zincblende CdTe (F-43m, #216), V_Te–Ag_Cd pair, charge +1, atom: Ag with 3 Te at 2.71 Å, part of the defect by HSE06 ΔSCF on r²SCAN geometries (remark: such values missed their lab check, which had only other elements) => Ag 3d binding energy minus that of silver substituting for cadmium in charge state -1 0.85 eV